[a collision-limit estimate on r2SCAN-D4//PBE0-D3(BJ)] the gas-phase reaction BMe2(OCH2CF3) → BMe2 + OCH2CF3 (remark: not checked against measurements): upper limit of log10 k∞ (k∞ in s⁻¹) at 200 °C = -39.3, upper limit of log10 k∞ (k∞ in s⁻¹) at 300 °C = -28.8, upper limit of log10 k∞ (k∞ in s⁻¹) at 400 °C = -21.5
[a collision-limit estimate on ωB97M(2)//PBE0-D3(BJ)] gas-phase reaction GaMe3(NHMe2) → GaMe3 + HNMe2 (remark: not checked against measurements): upper limit of log10 k∞ (k∞ in s⁻¹) at 200 °C = 8.9, upper limit of log10 k∞ (k∞ in s⁻¹) at 300 °C = 10.5, upper limit of log10 k∞ (k∞ in s⁻¹) at 400 °C = 11.6
[a collision-limit estimate on r2SCAN-D4//PBE0-D3(BJ)] gas-phase reaction ZrF4(OMe2) → ZrF4 + Me2O (remark: not checked against measurements): upper limit of log10 k∞ (k∞ in s⁻¹) at 200 °C = 8.5, upper limit of log10 k∞ (k∞ in s⁻¹) at 300 °C = 10.1, upper limit of log10 k∞ (k∞ in s⁻¹) at 400 °C = 11.1
[a collision-limit estimate on ωB97M-V//PBE0-D3(BJ)] the gas-phase reaction [Ag(iPr-fmd)]2 → 2 Ag(iPr-fmd), iPr-fmd: N,N'-diisopropylformamidinato (remark: not checked against measurements): upper limit of log10 k∞ (k∞ in s⁻¹) at 200 °C = -16.1, upper limit of log10 k∞ (k∞ in s⁻¹) at 300 °C = -9.7, upper limit of log10 k∞ (k∞ in s⁻¹) at 400 °C = -5.2
[a collision-limit estimate on PBE0-D3(BJ)] gas-phase reaction CuI2 → CuI + I (remark: not checked against measurements; spin-orbit coupling is treated only roughly): upper limit of log10 k∞ (k∞ in s⁻¹) at 200 °C = -3.6, upper limit of log10 k∞ (k∞ in s⁻¹) at 300 °C = -0.2, upper limit of log10 k∞ (k∞ in s⁻¹) at 400 °C = 2.3
[a collision-limit estimate on PBE0-D3(BJ)] gas-phase reaction PdCl2(PMe3)2 → PdCl2(PMe3) + PMe3 (remark: not checked against measurements): upper limit of log10 k∞ (k∞ in s⁻¹) at 200 °C = -0.4, upper limit of log10 k∞ (k∞ in s⁻¹) at 300 °C = 3.0, upper limit of log10 k∞ (k∞ in s⁻¹) at 400 °C = 5.4
[a collision-limit estimate on r2SCAN-D4//PBE0-D3(BJ)] gas-phase reaction HfBr → Hf + Br (remark: not checked against measurements; spin-orbit coupling is treated only roughly; the program warned about an electronic state): upper limit of log10 k∞ (k∞ in s⁻¹) at 200 °C = -29.9, upper limit of log10 k∞ (k∞ in s⁻¹) at 300 °C = -22.2, upper limit of log10 k∞ (k∞ in s⁻¹) at 400 °C = -16.7
[a collision-limit estimate on ωB97M(2)//PBE0-D3(BJ)] gas-phase reaction Pb(NEt2)4 → Pb(NEt2)3 + NEt2 (remark: not checked against measurements): upper limit of log10 k∞ (k∞ in s⁻¹) at 200 °C = 6.8, upper limit of log10 k∞ (k∞ in s⁻¹) at 300 °C = 9.3, upper limit of log10 k∞ (k∞ in s⁻¹) at 400 °C = 11.0
[a collision-limit estimate on CCSD(T)//PBE0-D3(BJ)] gas-phase reaction TiBr → Ti + Br (remark: not checked against measurements; a ground state's spin is unsure): upper limit of log10 k∞ (k∞ in s⁻¹) at 200 °C = -23.7, upper limit of log10 k∞ (k∞ in s⁻¹) at 300 °C = -17.0, upper limit of log10 k∞ (k∞ in s⁻¹) at 400 °C = -12.3
[a collision-limit estimate on CCSD(T)//PBE0-D3(BJ)] gas-phase reaction Zr(OMe)4(NHMe2) → Zr(OMe)4 + HNMe2 (remark: not checked against measurements): upper limit of log10 k∞ (k∞ in s⁻¹) at 200 °C = 9.4, upper limit of log10 k∞ (k∞ in s⁻¹) at 300 °C = 10.8, upper limit of log10 k∞ (k∞ in s⁻¹) at 400 °C = 11.8
[a collision-limit estimate on ωB97M(2)//PBE0-D3(BJ)] gas-phase reaction W(CO)5(PF3) → W(CO)4(PF3) + CO (remark: not checked against measurements): upper limit of log10 k∞ (k∞ in s⁻¹) at 200 °C = -4.5, upper limit of log10 k∞ (k∞ in s⁻¹) at 300 °C = -0.6, upper limit of log10 k∞ (k∞ in s⁻¹) at 400 °C = 2.0
[a collision-limit estimate on r2SCAN-D4//PBE0-D3(BJ)] the gas-phase reaction AlMe2(OH) → AlMe(OH) + Me (remark: not checked against measurements): upper limit of log10 k∞ (k∞ in s⁻¹) at 200 °C = -17.3, upper limit of log10 k∞ (k∞ in s⁻¹) at 300 °C = -11.1, upper limit of log10 k∞ (k∞ in s⁻¹) at 400 °C = -6.9
[a collision-limit estimate on CCSD(T)//PBE0-D3(BJ)] gas-phase reaction Mg(NHtBu)2 → Mg(NHtBu) + NHtBu (remark: not checked against measurements): upper limit of log10 k∞ (k∞ in s⁻¹) at 200 °C = -16.9, upper limit of log10 k∞ (k∞ in s⁻¹) at 300 °C = -10.5, upper limit of log10 k∞ (k∞ in s⁻¹) at 400 °C = -5.9
[a collision-limit estimate on ωB97M-V//PBE0-D3(BJ)] the gas-phase reaction [GeCl2]2 → 2 GeCl2 (remark: not checked against measurements): upper limit of log10 k∞ (k∞ in s⁻¹) at 200 °C = 10.2, upper limit of log10 k∞ (k∞ in s⁻¹) at 300 °C = 11.6, upper limit of log10 k∞ (k∞ in s⁻¹) at 400 °C = 12.5
[a collision-limit estimate on CCSD(T)//PBE0-D3(BJ)] gas-phase reaction BiH2(NHMe) → BiH2 + NHMe (remark: not checked against measurements): upper limit of log10 k∞ (k∞ in s⁻¹) at 200 °C = -2.7, upper limit of log10 k∞ (k∞ in s⁻¹) at 300 °C = 0.9, upper limit of log10 k∞ (k∞ in s⁻¹) at 400 °C = 3.4
[a collision-limit estimate on PBE0-D3(BJ)] gas-phase reaction Se(iPr)Cl → SeCl + iPr (remark: not checked against measurements): upper limit of log10 k∞ (k∞ in s⁻¹) at 200 °C = -7.8, upper limit of log10 k∞ (k∞ in s⁻¹) at 300 °C = -3.1, upper limit of log10 k∞ (k∞ in s⁻¹) at 400 °C = 0.2